Simulation summary

LAK on r²SCAN+rVV10 geometries gives bromine-doped 2H-MoS2 (P63/mmc) at a doping level of 7.7×10²⁰ atoms/cm³ (2.08% S-site substitution) (bulk vdW solid, neutral dopant array, undoped-host lattice parameters from r2SCAN+rVV10, site point group 3m, SOC off) (remark: not checked against measurements; another form is close in energy, and other methods may prefer it) a fraction of the conduction band edge state on bromine of 1.5 % and a minority-spin CBM minus majority-spin CBM of 0.062 eV.